Calculated properties

## the reaction AlH(iPr-amd)* → AlH* + iPr-amd* on Al/Co-terminated CoAl(110), iPr-amd: N,N'-diisopropylacetamidinate
optB88-vdW//rev-vdW-DF2 results
remark: the same calculation in rev-vdW-DF2 missed its lab check; a much lower path may exist; DFT didn't follow the whole path
transition-state energy relative to the adsorbed reactant: 2.49 eV

## reaction Ir(C2H4)2(Cp)* → Ir(cyclo[CCHCHCHCH])(C2H4)2* + H* on Ir(111)
optB88-vdW//rev-vdW-DF2 results
remark: the same calculation in rev-vdW-DF2 missed its lab check; the barrier may be too low, as DFT didn't follow the whole path; no saddle, as the path falls straight to the products
forward barrier on the proposed reaction coordinate, measured from the adsorbed reactant: 0.16 eV
E_max(proposed path) − E(gas-phase reactant): -0.96 eV

## the Σ41 (910)[001] symmetric tilt grain boundary in bcc W
RPBE results
remark: not checked against measurements; may depend on the cell's size
work of separation: 5.72 J/m²

## regular Si-Si bond near the interface of SiO2 on relaxed Si0.25Ge0.75(001), 0.7 Å into the Si0.25Ge0.75 from interface 2, total charge +1, reaction: Si-H-Si → Si-Si + H on a nearby anion
DFT-r2SCAN results
remark: one path at one site in one model; not checked against measurements
forward activation energy: 1.90 eV

## the gas-phase reaction SiH2Me2 + HF → SiHMe2F + H2
CCSD(T)//PBE0-D3(BJ) results
298 K reaction enthalpy: -133.5 kJ/mol

## Si(100)-(2×1):H,OH with one of each on every dimer and all OH along the same edge of the row, C atom (in C5H2F6O2; bonded to 2 C and O) of reacted hexafluoroacetylacetone (enol) (inserted into a surface Si-Si bond), coverage 0.85 per nm²
HSE06 ΔSCF on r²SCAN+rVV10 geometries results
remark: not checked against measurements; other products may be lower; less sure, as electrons probably drifted into a level that the hole pulls down
C 1s binding energy shift relative to C bonded to O and 2 C in gas-phase Hhfac (heavy-atom neighbors at 1.23, 1.43 and 1.54 Å): -3.31 eV

## HCOOH adsorbed on fluorinated monoclinic HfO2(001), with 7.6 bridging F per nm², coverage 0.95 per nm², intact
rev-vdW-DF2//r²SCAN+rVV10 results
remark: not checked against measurements; one of several forms of this termination; the surface is metastable, as it has a lower form
adsorbate binding energy E_b (more negative = stronger binding): -1.37 eV

## a free-standing (111) film of 8 cation layers cut from polar orthorhombic (Pca21) Hf0.5Zr0.5O2, polar axis c, Hf and Zr in alternate planes, in-plane lattice relaxed, with areas as cut, bare
r²SCAN+rVV10 results
remark: the same calculation in HSE06 missed its lab check; the k-mesh can miss a band edge
ionization energy from the bulk VBM at the positive polar surface: 5.64 eV
ionization energy from the bulk VBM at the negative polar surface: 8.93 eV

## Ge-doped m-ZrO2 (P21/c), 6.25 cat% Ge, clamped to the polar phase's (111) plane at 0% biaxial strain, in its own lowest orientation, one quasi-random Zr30Ge2O64 cell
r²SCAN+rVV10 results
remark: the monoclinic phase is strongly distorted
mean q_B(Ge): 2.51 e
mean q_B(Zr): 2.69 e
mean q_B(O): -1.34 e

## beta-gallium(III) oxide, As-on-O substitution, charge -1, on the O site with 3 Ga at 1.84 to 1.94 Å
DFT-r2SCAN results
remark: such values missed their lab check
O 1s XPS binding energy shift from the pristine host (initial-state approximation, one atom 3.3 Å away from the defect center): -0.26 eV
O 1s XPS binding energy shift from the pristine host (initial-state approximation, one atom 3.4 Å away from the defect center): -0.56 eV
initial-state O 1s core-level binding-energy shift relative to the perfect crystal, averaged over 2 atoms 4.8 Å from the defect center: -0.45 eV

## ZrO2 + 9.38 at.% Ti (cation basis), orthorhombic Pbca, antipolar, stress-free, one quasi-random Zr29Ti3O64 cell
DFT-r2SCAN results
remark: not checked against measurements
total energy difference with respect to the polar Pca2_1 polymorph: 1.8 meV per formula unit

## gaseous GaMe2Cl⁺, doublet, cation of: chlorodimethylgallium
ωB97X-D3(BJ) results
highest spin population of a single coordinated methyl group from Hirshfeld analysis: 0.69
unpaired spin population on chlorine from Hirshfeld analysis: 0.06